First-principles data

formula; system; theory; remark; result
O dangling bond (backed by one Si) near the interface of SiO2 on Si(110); 5.8 Å into the amorphous SiO2 from interface 1; DFT-HSE06; "one site in one model; one charge is only metastable; this method missed its lab check; includes rebonding"; "optical (vertical) transition level ε_opt(0→-1) above the valence band edge of Si 1.08 eV; E_relax after vertical transition (0 → -1) 1.49 eV; configuration coordinate displacement ΔQ for the 0/-1 transition 10.3 amu^½ Å"
oxygen-deficient Sc-doped rutile TiO₂ (2 Ti-site Sc and 1 O vacancy in 8 f.u.); lowest arrangement found, (110) film clamped to the lattice of RuO2, space group Imm2, the ideal rutile cell's axes a ≤ b; PBEsol on r2SCAN+rVV10 geometries; "not checked against measurements; for one orientation of the dopants"; "mean Z*_aa(Ti) 5.26 e; average Born effective charge of Ti along the b axis 5.26 e; mean Z*_cc(Ti) 5.97 e; mean Z*_aa(Sc) 4.26 e; average Born effective charge of Sc along the b axis 4.26 e; mean Z*_cc(Sc) 4.92 e"
gas-phase reaction BMe2(SH) → BMe2 + SH; -; PBE0-D3(BJ); -; "B-S internuclear distance to the outgoing ligand in the undissociated reactant 1.796 Å; summed Wiberg-Mayer bond order to the departing ligand 1.36; relaxed force constant (1/compliance constant) of the scissile bond 313 N/m; QTAIM charge of the leaving ligand in the reactant -0.63 e; D_e to unrelaxed fragments 470 kJ mol⁻¹"
otherwise H-terminated Si(001)-(2×1) with rebonded SB steps; "reaction GeH3* + H* → GeH2* + H2(g) (elimination from an adsorbed fragment; the group's H leaves with the other site's H, and its Ge atom bonds to that site) at two neighbouring rebonded atoms at a step's foot (Si-GeH3 and Si-H), 4.73 nm² cell"; transition-state theory on HSE06-D3(BJ)//r2SCAN+rVV10; not checked against measurements; "log10 of the rate constant in s⁻¹ at 400 °C -7.2; log10 of the rate constant in s⁻¹ at 600 °C -2.6; log10 of the rate constant in s⁻¹ at 800 °C 0.3; log10 of the rate constant in s⁻¹ at 1000 °C 2.4"
As DB with one Al, one Ga and one In back bond near the Al2O3/As-terminated In0.5Ga0.5As(001) interface; 1.0 Å into the In0.5Ga0.5As from interface 2, the lower As-terminated (001) face of In0.5Ga0.5As against Al2O3, total charge 0, reaction: As• + H2 → As-H + H; r2SCAN+rVV10; "one path at one site in one model; the released atom ends up bonded, not free; not checked against measurements"; E_TS − E_IS 0.78 eV
4H-carborundum; F on the C site paired with a vacant Si site, 4H polytype, charge 0, spin 1/2, on the hexagonal site of C and the quasi-cubic site of Si, about C1 symmetry, nucleus: C with 3 Si at 1.83 Å, with the most spin; DD-PBE0 on HSE06 geometries; -; "isotropic ¹³C hyperfine coupling constant 98.5 MHz; anisotropic ¹³C HFC A_aniso (A∥ = A_iso + 2A_aniso) 50.4 MHz; Voronoi spin population of the atom 0.572 electrons"
CO adsorbed on bare AlN(10-10); coverage 1.08 per nm², intact; rev-vdW-DF2//r2SCAN+rVV10; not checked against measurements; E_ads (negative for stable adsorption) -0.85 eV
cyclo-C(CH₃)CH₂CH₂CH₂CH₂_ads at the Al/Sc-terminated Al₃Sc(111) surface; -; RPBE//rev-vdW-DF2; the same calculation in rev-vdW-DF2 missed its lab check; formation energy ΔE_f with respect to gaseous CH₄ and H₂ 6.22 eV